Simulation summary

| compound | symmetry | system | method | remark | substitution energy [eV] |
|---|---|---|---|---|---|
| Zn2SiO4 | I-42d | Sn substituting for Zn, 1 in 8 | SOGGA | doubtful: it includes the strain energy of another functional's geometry | 1.61 |
| CaMg2Zn9 | C2/m | Al substituting for Zn (site 2 of 3), 1 in 27 | HSE06 | - | 0.24 |
| La<sub>8</sub>Ge<sub>3</sub>AsTe<sub>4</sub> | R-3m | Cl<sub>Te</sub> (site 2 of 2), 1/8 substitution | HSE06 | doubtful: it includes the strain energy of another functional's geometry | -0.05 |
| TaIr | I4<sub>1</sub>/amd | Ti<sub>Ta</sub>, 1/18 substitution | HSE06 | - | -0.58 |
| A15 V<sub>3</sub>Ni | - | Zr<sub>V</sub>, 1/24 substitution | HSE06 | - | 0.85 |
| CaFeCoC2 | I-4m2 | Sr substituting for Ca, 1 in 5 | GGA-PBEsol | - | 0.29 |
| Nb2AlC MAX phase | P63/mmc | Ag substituting for Al, 1 in 8 | r²SCAN | doubtful | 1.65 |
| SrLaIr2Ga2 | P-3m1 | Cu substituting for Ir, 1 in 8 | r2SCAN+SOC | doubtful: it includes the strain energy of another functional's geometry | 0.82 |
| α-P<sub>3</sub>N<sub>5</sub> | C2/c | As<sub>N</sub> (site 2 of 3), 1/20 substitution | PET-OMat-S (machine-learned potential) | - | 3.79 |
| La<sub>9</sub>AlSn<sub>2</sub> | P4/mmm | In<sub>Sn</sub>, 1/4 substitution | GGA-PBEsol | - | 0.77 |
| Hf<sub>3</sub>Zr<sub>3</sub>C<sub>4</sub>N<sub>2</sub> | P-3m1 | O<sub>N</sub>, 1/6 substitution | MACE-MPA-0 (machine-learned potential) | - | -1.81 |
| V<sub>2</sub>W | I4/mmm | Cr<sub>V</sub>, 1/18 substitution | HSE06 | - | 0.98 |